Q: What does r2SCAN meta-GGA give for interstitial O in amorphous InGaZnO4 (at a site where it rests at charge 0 as a peroxide ion, with O bonded to In at 2.24 Å, In at 2.25 Å, In at 2.30 Å, and O bonded to Ga at 2.09 Å, Ga at 2.32 Å, Fermi level at the conduction band minimum, against ½O2) (remark: a learned potential made the glass; not checked against measurements, and a related check on crystals missed; one site in one model)?
A: The ΔEf (charge 0) is 0.86 eV and the ΔEf (charge -2) is -0.75 eV.

Task: estimate the DFT-LDA result for a rutile TiO₂ supercell (8 formula units) with 1 Hf substituting for Ti (pseudomorphic (110) layer on IrO₂, SG Cm, ideal rutile axes a ≤ b, monodomain, 0 K, const. strain) (remark: the same calculation in r2SCAN+rVV10 missed its lab check; functionals give different space groups; for one orientation of the dopants; the cell is polar, so this may be a frozen ferroelectric's response; undoped rutile TiO2 comes out much too soft).
Answer: smallest principal static dielectric constant εs,min 119, middle eigenvalue of ε_static 203 and maximum principal static relative permittivity 351

Q: What does r2SCAN meta-GGA give for Sb substituted for Si at the (211) twin boundary of C11b-type MoSi₂ (most compressed Si substitutional site, solute coverage 1/0.85 nm⁻²) (remark: not checked against measurements)?
A: The energy of the segregated solute minus that of the solute on a substitutional site in bulk MoSi₂ is 0.73 eV.

Q: What does rev-vdW-DF2//r²SCAN+rVV10 give for the reaction HBr(g) → Br(surface) + 1/2 H2(g) on platinum (111) surface, bare before adsorption, with 5.0 × 10¹⁴ Br atoms/cm² adsorbed (lateral cell area of 0.80 nm²) (remark: r2SCAN+rVV10 missed its lab check; r2SCAN+rVV10's magnetism here may be an artefact)?
A: The coverage-averaged reaction energy, 0 → this coverage is -0.96 eV.

Q: What does CCSD(T)//ωB97X-D3(BJ) give for Cr⁻ formation from gaseous Cr(OH) by electron attachment with loss of neutral OH (remark: not checked against measurements)?
A: The thermochemical threshold at 0 K is 3.13 eV.

Q: What does PW6B95-D3(BJ)//ωB97X-D3(BJ) give for an intermediate of the gas-phase reaction Hf(MeCp)2(CH3)2 + HOSiH2OSiH2OH → Hf(OSiH2OSiH2OH)(MeCp)(CH3)2 + MeCpH (singlet, whose only reacting bonds are the old H-O and the new Hf-O and the new H-C; path: direct proton transfer from the second OH; second reactant: a molecular model of a pair of neighbouring silanols; surface modeled: silica; MeCpH: 1-methylcyclopentadiene) (remark: not checked against measurements)?
A: The 298 K enthalpy referenced to the isolated reactants is -51.4 kJ mol⁻¹.

Q: What does HSE06-D3//r²SCAN+rVV10 give for BCl3 adsorbed on Si(111), with one CH3 on each top Si atom (coverage 0.87 per nm², intact) (remark: not checked against measurements)?
A: The adsorption energy, negative when adsorption is favourable is -0.33 eV.

Task: estimate the B2GP-PLYP-D3(BJ)//ωB97X-D3(BJ) result for the gas-phase ion-pair formation e⁻ + Rh(hfac)(C2H4)2 → Rh(hfac)(C2H4)⁻ + C2H4⁺ + e⁻ (hfac: hexafluoroacetylacetonato) (remark: not checked against measurements).
Answer: thermochemical threshold at 0 K 10.30 eV